First-principles data

S at the coincidence interface of Rh(111) with TiN(001), most stable site, one solute atom per 1.00 nm², matched at 16:11 surface cells, rotated by 4.3°, TiN strained by 2.4% and -0.8% | r²SCAN (remark: an idealized interface, with no sites tried inside the TiN) | shortest S-Rh distance from the solute: 2.36 Å | shortest S-Ti distance from the solute: 2.88 Å | shortest S-N distance from the solute: 3.12 Å | Bader charge of the S solute: -0.53 e | S solute Voronoi volume: 14.0 Å^3